Computed values

TaZr$_3$Ba$_4$O$_{12}$ (space group #229); MACE-MPA-0 (machine-learned potential) (remark: without LO-TO splitting); highest Γ-point phonon frequency 653 cm^-1
Zn2SeS (space group P-4m2), +2% biaxial strain in the (001) plane; PBE; ΔE vs. the undeformed cell 3.864 meV atom⁻¹; average in-plane stress (σ$_{xx}$ + σ$_{yy}$)/2 (tensile > 0) 1.328 GPa
CdPbSeTe (space group #38); SevenNet-l3i5 (machine-learned potential); lowest zone-center optical phonon frequency (negative if imaginary) -81.78 cm^-1
NiWTi$_2$Si$_4$ (space group #6), (100) biaxial strain, ε = -3%; PBEsol; volume per atom 13.4 A^3/atom
AgAuCu$_2$ (space group #25); PBEsol; longest Ag bond length in the first coordination shell 2.776 Å
rock-salt ZrN (space group Fm-3m), +2.4% biaxial strain in the (001) plane; PET-OMAD-S (machine-learned potential); ΔE vs. the undeformed cell 22.79 meV atom⁻¹; average in-plane stress (σ$_{xx}$ + σ$_{yy}$)/2 (tensile > 0) 12.22 GPa
Pb$_2$BaSrS$_6$ (space group #121); PBE+D3(BJ) (remark: doubtful: it includes the strain energy of another functional's geometry); E$_f$ -1.06 eV atom⁻¹
Cd3SSe2 (space group R3); GLLB-SC; hole conductivity effective mass (directional harmonic mean) 0.322 m₀
RbCs$_3$ClI$_3$ (space group #166); MACE-MPA-0 (machine-learned potential) (remark: without LO-TO splitting); highest Γ-point phonon frequency 81 cm^-1
InBN$_2$ (space group #156); PET-OMAD-S (machine-learned potential) (remark: doubtful: the cell is unstable against strain in DFT); c$_{11}$ 97.08 GPa; c$_{12}$ 249.0 GPa; c$_{13}$ 110.0 GPa; c$_{33}$ 546.9 GPa; c$_{44}$ 62.70 GPa
ZrTa4C5 (space group R-3m); PET-OMAD-S (machine-learned potential) (remark: without LO-TO splitting); highest Γ-point phonon frequency 691 cm^-1
antifluorite Mg2Ge (space group Fm-3m), on the lattice of Mg2Si; PBEsol; polycrystalline longitudinal sound velocity 6.054 km s⁻¹; aggregate shear-wave velocity V$_S$ 3.746 km s⁻¹; Debye temperature from elastic constants 445.6 K; vs observed: unstrained Mg2Ge (Fm-3m): Debye temperature 492 K (single crystal, from elastic constants)
Zr$_2$YNaO$_6$ (space group #38); PBE (remark: without LO-TO splitting); highest Γ-point phonon frequency 757 cm^-1
Hf$_3$Sc (space group #194), +1.6% uniaxial deformation along [0001]; r2SCAN; N(E) within ~0.2 eV of E$_F$ 0.685 states/eV per atom
Bi$_6$Cr$_6$PrHo$_2$ (space group #5); PBE; lattice constant a 16.75 Å; b-axis lattice constant 6.020 Å; c lattice constant 8.286 Å; ∠(a, c) of the conventional cell 114.8 °
Ge5SiN8 (space group R-3m), -1.6% biaxial strain in the (0001) plane; PBEsol; ε$_{zz}$ (z normal to the (0001) plane) 0.498 %